Simulation summary

- hexagonal diamond Si (P63/mmc), +3% biaxial strain in the (0001) plane: PBE elastic strain energy 23.76 meV per atom, average in-plane stress (tensile positive) 5.896 GPa
- T2-MgAl2C2 (P-3m1, no. 164), [11-20] axis strained by +2%, remaining dimensions unchanged: PBEsol elastic strain energy 4.469 meV per atom, uniaxial tensile stress (negative in compression) 6.376 GPa
- CaC2-I (I4/mmm), -3% uniaxial strain along [110]: r²SCAN elastic strain energy 5.675 meV per atom, uniaxial tensile stress (negative in compression) -3.863 GPa
- ordered Sn0.25Si0.75 (P-4m2, no. 115), -2.4% strain applied along the [100] axis: PET-OMat-S (machine-learned potential) elastic strain energy 4.868 meV per atom, uniaxial tensile stress (negative in compression) -2.780 GPa
- B1 PbS, biaxially strained by +3% in the (001) plane, cell otherwise fixed: LAK elastic strain energy 19.34 meV per atom, average in-plane stress (tensile positive) 3.362 GPa
- MgO (Fm-3m), -1.5% biaxial strain in the (001) plane, other dimensions held: rigid-ion Morse (force field) elastic strain energy 5.710 meV per atom, average in-plane stress (tensile positive) -6.708 GPa
- AlBP2 (P-4m2, no. 115), biaxially strained by -2.25% in the (110) plane, cell otherwise fixed: PBEsol elastic strain energy 15.02 meV per atom, average in-plane stress (tensile positive) -6.885 GPa
- w-BN (P63mc, no. 186), (10-10)-plane biaxial strain: -2%: PET-OMat-S (machine-learned potential) elastic strain energy 15.50 meV per atom, average in-plane stress (tensile positive) -21.76 GPa
- CsCl-type MgAg, biaxially strained by +2.4% in the (110) plane, cell otherwise fixed: PBE (remark: doubtful) elastic strain energy 9.504 meV per atom
- NaNCO (R3m), +2% biaxial strain in the (11-20) plane, other dimensions held: PET-OMat-S (machine-learned potential) elastic strain energy 2.687 meV per atom, average in-plane stress (tensile positive) 1.354 GPa
- AlB2-type TiB2, (0001)-plane biaxial strain: +1%: PBEsol elastic strain energy 3.572 meV per atom, average in-plane stress (tensile positive) 6.684 GPa
- ScAlN2 (P-4m2), +0.75% biaxial strain in the (100) plane: PET-OMat-S (machine-learned potential) elastic strain energy 1.422 meV per atom, average in-plane stress (tensile positive) 2.383 GPa
- Mg2Si (Fm-3m, no. 225), (110)-plane biaxial strain: +0.5%: LDA elastic strain energy 0.283 meV per atom, average in-plane stress (tensile positive) 0.678 GPa
- RbN3 (P4/mmm), -1.5% biaxial strain in the (100) plane: r²SCAN+D3(BJ) elastic strain energy 2.038 meV per atom, average in-plane stress (tensile positive) -0.981 GPa
- B2 MgAu (Pm-3m, no. 221), -0.8% strain applied along the [001] axis: EAM (force field) elastic strain energy -0.098 meV per atom, uniaxial tensile stress (negative in compression) 0.198 GPa
- ordered Ga0.5Al0.5N (P3m1, no. 156), (0001)-plane biaxial strain: -1.2%: PET-OMat-S (machine-learned potential) elastic strain energy 4.487 meV per atom, average in-plane stress (tensile positive) -5.467 GPa
- B3 BeSe, +2.4% strain applied along the [110] axis: SCAN elastic strain energy 4.102 meV per atom, uniaxial tensile stress (negative in compression) 3.204 GPa
- layered LiCoO2 (R-3m, no. 166), biaxially strained by -3% in the (10-10) plane, cell otherwise fixed: PET-OMAD-S+D3(BJ) (machine-learned potential) elastic strain energy 18.72 meV per atom, average in-plane stress (tensile positive) -13.63 GPa
- ordered ZnS0.5Te0.5 (R3m, no. 160), [0001] axis strained by -1.5%, remaining dimensions unchanged: Stillinger-Weber (force field) elastic strain energy 2.125 meV per atom, uniaxial tensile stress (negative in compression) -1.881 GPa
- ceria (CeO2), (001)-plane biaxial strain: -1.5%: PBEsol elastic strain energy 8.059 meV per atom, average in-plane stress (tensile positive) -6.262 GPa
- zincblende CdTe (F-43m, no. 216), -3% strain applied along the [001] axis: Stillinger-Weber (force field) elastic strain energy 3.128 meV per atom, uniaxial tensile stress (negative in compression) -0.952 GPa
- rock-salt NaBr (Fm-3m), +3% biaxial strain in the (111) plane, other dimensions held: r²SCAN elastic strain energy 6.824 meV per atom, average in-plane stress (tensile positive) 1.365 GPa
- SiC (P3m1, no. 156), +1% strain applied along the [1-100] axis: PET-OMAD-S (machine-learned potential) elastic strain energy 1.486 meV per atom, uniaxial tensile stress (negative in compression) 4.294 GPa
- fluorite CdF2, -2% strain applied along the [001] axis: PBE elastic strain energy 2.718 meV per atom, uniaxial tensile stress (negative in compression) -2.710 GPa